Computed values

- monoclinic BeThSiO5 (#14): r²SCAN total magnetic moment per atom 0.00 μ_B/atom
- tetragonal ScTiTaOs4Al (#123): GGA-PBEsol total magnetic moment per atom 0.00 μ_B/atom
- monoclinic TiRh3Al2 (#12): r²SCAN total magnetic moment per atom 0.00 μ_B/atom
- triclinic (NH4)3CsSn4F12 (#1): r²SCAN total magnetic moment per atom 0.00 μ_B/atom
- trigonal Mg6Hg2Ti4O7 (#164): r²SCAN total magnetic moment per atom 0.00 μ_B/atom
- monoclinic KSr3SbO6 (#15): r²SCAN total magnetic moment per atom 0.00 μ_B/atom
- monoclinic Ti8IrPt7Ge8 (#6): r²SCAN total magnetic moment per atom 0.00 μ_B/atom
- cubic Cu4Al (#198): r²SCAN total magnetic moment per atom 0.00 μ_B/atom